Calculated properties

Calculations on Nb4TaCN4 in P-6m2 with HSE12s+SOC yield a computed band gap of 0.00 eV.
Calculations on ScPtCoIn in No. 216 with rev-vdW-DF2+SOC yield a computed band gap of 0.00 eV.
Calculations on YTiPt₄Al₂ in No. 187 (on the lattice of YScPt4Al2) with hybrid DFT (HSE06) yield a computed band gap of 0.00 eV.
Calculations on LaNiZn₄ in No. 187 with HSE12s yield a computed band gap of 0.00 eV.
Calculations on CdHgZn₂S₄ in No. 8 (+0.75% uniaxial strain along [010]) with evGW0@r²SCAN yield a computed band gap of 2.20 eV.
Calculations on Hf₄ZnGaC₂ in No. 187 with hybrid DFT (HSE06) yield a computed band gap of 0.00 eV.
Calculations on InS in Fmm2 with DFT-LDA yield a computed band gap of 0.72 eV. As measured, InS (β, orthorhombic, Pnnm) has a band gap of 2.07 eV (indirect).
Calculations on Ba₃Ti₂S₇ in No. 139 (at 0.5 GPa) with DFT-LDA yield a computed band gap of 0.00 eV.
Calculations on SiSe2 in I-42d (+1.2% biaxial strain in the (001) plane) with hybrid DFT (HSE06) yield a computed band gap of 3.46 eV. Experiment gives unstrained SiSe2 (phase not stated) a band gap of 2.4 eV.
With OFR2, we obtain for Ti₂CoAl₈ in No. 123 a computed band gap of 0.00 eV.
Calculations on MnFeAl2 in P4/mmm (+2% biaxial strain in the (100) plane) with PBEsol+DMFT yield a computed band gap of 0.00 eV.
With AM05, we obtain for Nb₂VMo in No. 225 a computed band gap of 0.00 eV.